Calculated properties

unsupported 6-cation-layer ZrO₂ (111) slab cleaved from the monoclinic P21/c phase, Zr-site Y doping in the second metal layer, 2 Y and 1 vacant O site per 49 Å² of film, uncapped by PBEsol on r2SCAN+rVV10 geometries (remark: the same calculation in r2SCAN+rVV10 missed its lab check) → segregation energy from the film's middle (negative if favorable) -0.531 eV per Y
(0001) slab in vacuum with 7 cation layers cleaved from bulk wurtzite AlN (space group P6_3mc), 2×2 cell, 3 OH⁻ on the positive face and 3 H⁺ on the negative face, 1 Y substituting Al per 33 Å² cell, dopants in the outermost cation layer of the positive face by one-shot HSE06 on r2SCAN+rVV10 orbitals and geometries (remark: the same calculation in r2SCAN+rVV10 missed its lab check; includes a lasting rearrangement of the host) → segregation energy from the film's middle (negative if favorable) -3.763 eV per Y
(0001) slab in vacuum with 7 cation layers cleaved from bulk wurtzite GaN (space group P6_3mc), 2×2 cell, 3 OH⁻ on the positive face and 3 H⁺ on the negative face, 1 Y substituting Ga per 35 Å² cell, dopants in the outermost cation layer of the positive face by LDA on r2SCAN+rVV10 geometries (remark: the same calculation in r2SCAN+rVV10 missed its lab check) → segregation energy from the film's middle (negative if favorable) -3.353 eV per Y
free-standing TiO₂ in the rutile structure (P42/mnm, (110) slab, thickness = 6 cation layers), 2×1 cell, bare, 1 Y_Ti + 1 H_i per 38 Å² cell, dopants in the outermost cation layer by PBEsol on r2SCAN+rVV10 geometries (remark: the same calculation in r2SCAN+rVV10 missed its lab check) → segregation energy from the film's middle (negative if favorable) -0.523 eV per Y
a free-standing (-111) film of 6 cation layers cut from monoclinic (P21/c) HfO2, 2×1 cell, bare, doped with 2 Y for Hf and 1 O vacancy per 87 Å² cell, dopants in the second cation layer by LDA on r2SCAN+rVV10 geometries (remark: the same calculation in r2SCAN+rVV10 missed its lab check; includes a move of the O vacancy to the surface) → segregation energy from the film's middle (negative if favorable) -0.304 eV per Y